First-principles data

alpha-quartz silica (#154), cadmium-for-silicon substitution, charge +1, spin 3/2, about C1 symmetry, nucleus: Cd with 5 O at 2.02 to 2.49 Å, part of the defect, 3.08 Å from the atom with the most spin by HSE06 hybrid DFT (remark: a lower, rearranged state exists; the isotropic part lacks core polarization) → principal component of the ¹¹¹Cd A tensor smallest in absolute value 41.5 MHz, ¹¹¹Cd principal hyperfine coupling of intermediate magnitude 44.0 MHz, largest-magnitude eigenvalue of the ¹¹¹Cd hyperfine tensor A 47.8 MHz